DFT results

Within r2SCAN, SrB6 in Pm-3m is found to have a heat of formation of -0.53 eV per atom. Experiment gives it a formation enthalpy of -50.4 kcal/mol (298 K).
Within r2SCAN+rVV10, Au₂BrCl in Pmmn, orthorhombic is found to have a heat of formation of -0.14 eV per atom.
Within PBEsol, Zr₆MoTe₂ in P-62m, hexagonal is found to have a heat of formation of -0.49 eV per atom.
wurtzite zinc sulfide was studied in HSE06, where its heat of formation equals -0.97 eV per atom. When ZnS (phase not stated) is measured, the formation enthalpy is -206 kJ/mol (298 K).
Co₂Rh₂CuB₂ in Cmmm, orthorhombic was studied in r2SCAN, where its heat of formation equals -0.09 eV per atom.
ReAlSi in Fmm2, orthorhombic was studied in r2SCAN, where its heat of formation equals -0.48 eV per atom.
Zn3WN4 in I-42m was studied in r2SCAN, where its heat of formation equals -0.41 eV per atom.
Within r2SCAN, CuPN₂ in R-3m, rhombohedral is found to have a heat of formation of -0.12 eV per atom.
Within r2SCAN, Ni₂ZnGa in Fm-3m, cubic is found to have a heat of formation of -0.33 eV per atom.
Within r2SCAN, LiPd₂H in R-3m, rhombohedral is found to have a heat of formation of -0.20 eV per atom.
PbZrCl₂ in P-6m2, hexagonal was studied in r2SCAN+rVV10, where its heat of formation equals -1.38 eV per atom.
CaFeO3 in Pnma was studied in r2SCAN+U, where its heat of formation equals -2.23 eV per atom.